amorphous SiO2 with 4.1 OH/nm², reaction O-H* + Ru(tmm)(CO)3 → O-Ru(CO)3(tmm·H)* (Ru(tmm)(CO)3 = tricarbonyl(trimethylenemethane)ruthenium) at a full inhibitor layer of (dimethylamino)trimethylsilane (bound by SiMe3(NMe2) + H* → SiC3H9* + C2H7N; 2.8 per nm²), 1.45 nm² of surface per supercell | ωB97M-V//r2SCAN+rVV10 (remark: not checked against measurements; an unconfirmed saddle; one patch of a glass that a learned potential made; the slab has a lower form) | transition-state energy (relative to the separated reactants): 2.22 eV | activation barrier (from the adsorbed state): 2.81 eV | shift of the transition-state energy by the inhibitor (inhibited less uninhibited surface, each at its best site): 2.09 eV
bare W(110), reaction HfCp(NMe2)3 → C11H22HfN3* + H* (by C-H scission; HfCp(NMe2)3 = (cyclopentadienyl)tris(dimethylamido)hafnium) at a full inhibitor layer of isopropanol (bound by iPrOH → C3H7O* + ½ H2; 4.0 per nm²), 1.48 nm² cell | r2SCAN+rVV10 (remark: not checked against measurements; the top may be a constrained point on the way into the layer) | transition-state energy (relative to the separated reactants): 0.98 eV | activation barrier (from the adsorbed state): 1.77 eV | shift of the transition-state energy by the inhibitor (inhibited less uninhibited surface, each at its best site): 4.19 eV